Calculated properties

We ran HSE06 on Rh15MnNi8O32 (P1) and found that its volume is 10.8 Å³ per atom.
We ran r2SCAN on Sn2U (Cmmm) and found that its mean energy of a set of vacancies is 1.32 eV.